DFT results

formula; space group; system; functional; remark; result
ordered In0.5Ga0.375Al0.125P; Cm; neutral phosphorus vacancy (next to 1 Al and 3 In), 32-atom supercell; r2SCAN+rVV10; doubtful: the moment doesn't fit the electron count, so bands are partly filled on this k-mesh; "net spin magnetisation per cell 0.778 Bohr magnetons; maximum site-projected spin moment 0.074 Bohr magnetons"
Ca2RuAg3O6; C2/m; -; GAM; not the ground state; maximum site-projected spin moment 2.070 Bohr magnetons
YFe2GeP; I4mm; sulfur-for-phosphorus substitution, sublattice concentration 1/5; PBEsol; -; energy of substitution 0.30 eV
ordered Cd0.5Zn0.5O(100) slab; Pna21; t_film = 14.7 Å; HSE06; -; calculated energy band gap 1.68 eV
MnIrPt2; P4/mmm; silver-for-iridium substitution, sublattice concentration 1/8; r2SCAN; -; "electronic density of states near the Fermi level (within about 0.4 eV) 0.731 states/eV per atom; spin polarisation in the vicinity of the Fermi level 1.29 %; net spin magnetisation per cell 0.647 Bohr magnetons; maximum site-projected spin moment 3.923 Bohr magnetons"
CdZn2Se3(010) slab; Cc; t_film = 12.3 Å; PBEsol; -; surface energy σ 0.38 J m⁻²
S (sulphur); P3221; substitutional silver, sublattice concentration 1/54; r2SCAN+rVV10; -; "net spin magnetisation per cell 1 Bohr magnetons; maximum site-projected spin moment 0.150 Bohr magnetons"
MnSn4Te2Se3; Cm; -; MACE-MPA-0 (machine-learned potential); -; "max. Γ phonon freq. (computed cell) 161.9 cm^-1; ΔE_mix vs. I4 MnSn4Te5 and I4 MnSn4Se5 11.05 meV atom⁻¹"
cubic calcium metasilicate perovskite; Pm-3m; lutetium-for-calcium substitution, sublattice concentration 1/8; r2SCAN; -; energy of substitution 2.88 eV
CsGeBiBr6(11-20) slab; P312; t_film = 7.3 Å; HSE12s; -; calculated lowest direct band-gap energy E_dir 3.524 eV
Mg3BN3 (magnesium boron nitride); P4/mmm; (110)-oriented surface, t_film = 6.5 Å; LDA; -; electron affinity 3.57 eV
In5N4P(11-20) slab; R3m; t_film = 3.6 Å; LDA; -; surface energy σ 0.99 J m⁻²
L21 MnCo2Si; -; magnesium-for-silicon substitution, sublattice concentration 1/8; PBEsol+DMFT; -; "maximum long-time d-shell magnetic moment in the paramagnetic phase 3.321 Bohr magnetons; largest instantaneous d-electron local moment 3.514 Bohr magnetons"
Mg3SSe2(010) slab; Immm; t_film = 10.7 Å; r2SCAN+D4; -; valence band maximum below the vacuum level 5.43 eV
Cs2GeCl4Br2(100) slab; I4/mmm; t_film = 11.1 Å; SCAN+rVV10; -; electron affinity 4.70 eV
NaMg2AlSe2S2; Fmm2; -; HSE06; -; E_f -1.35 eV atom⁻¹
ordered In0.2Ga0.8N; Cm; neutral gallium vacancy (site 3 of 4), 30-atom supercell; r2SCAN+D3(BJ); -; "net spin magnetisation per cell 3 Bohr magnetons; maximum site-projected spin moment 0.618 Bohr magnetons"
Ru3AuAl4; Pmmm; germanium-for-aluminum substitution (next to 6 Al and 8 Ru), sublattice concentration 1/16; MACE-MPA-0 (machine-learned potential); -; energy of substitution 0.78 eV
Ba3Pd2Ga2(100) slab; Immm; t_film = 10.9 Å; WC; -; work function φ 1.84 eV
ordered Zr0.375Ti0.625N; F222; -; HISS; -; electronic density of states near the Fermi level (within about 0.4 eV) 0.324 states/eV per atom
Ca2N2S; C2/c; -; r2SCAN; -; average volume per atom 17.5 A^3/atom
Hg2ZnS2Se; Cm; antimony-for-sulfur substitution (site 4 of 4), sublattice concentration 1/12; HSE06; -; calculated largest energy gap near the Fermi level 0.587 eV
MgPb2S2Se; P-3m1; -; HISS; -; "calculated lowest direct band-gap energy E_dir 1.550 eV; harmonic mean of the directional hole effective masses 0.243 m_0"
Zr3PtPd2Zn3; P-62m; (10-10) surface, 12.3 Å film; PBEsol; -; surface energy σ 2.02 J m⁻²
KOsF6; R-3; neutral F vacancy, 24-atom cell; PBEsol; -; "net spin magnetisation per cell 7.998 Bohr magnetons; maximum site-projected spin moment 2.145 Bohr magnetons"
Pt3Cu2; P-3m1; -; r2SCAN; -; electronic density of states near the Fermi level (within about 0.4 eV) 0.770 states/eV per atom
KSb4F13; I-4; neutral F vacancy (site 3 of 4), 36-atom cell; HSE06; -; "average outward relaxation of the first-neighbor shell around the defect -0.271 Å; maximum host-atom displacement 0.275 Å"
ordered CdS0.75Te0.25; Cm; -; LDA; doubtful: the gap is so narrow that the bands may be inverted; electron effective mass m* 0.07 m_0
SnSi5C6; Pmm2; Ga substituting for Sn, 1 in 6; r2SCAN; -; "unit-cell parameter a 3.131 Å; b lattice parameter 9.489 Å; unit cell dimension c 4.469 Å; mean dopant-site bond length (CN = 4) 2.034 Å; relative change in volume per atom -0.778 %"
Mg3Zr2Ga3; Pmmm; neutral zirconium vacancy, 32-atom supercell; PBEsol; -; electronic density of states near the Fermi level (within about 0.4 eV) 0.371 states/eV per atom
ordered In0.6Ga0.4P0.8Sb0.2; Cm; -; HISS; -; calculated energy band gap 1.42 eV
GeS2 (germanium(IV) sulfide); I-42d; zinc-for-germanium substitution, sublattice concentration 1/10; r2SCAN; -; "unit-cell parameter a 5.540 Å; unit cell dimension c 9.288 Å; mean dopant-site bond length (CN = 4) 2.311 Å; relative change in volume per atom -1.952 %"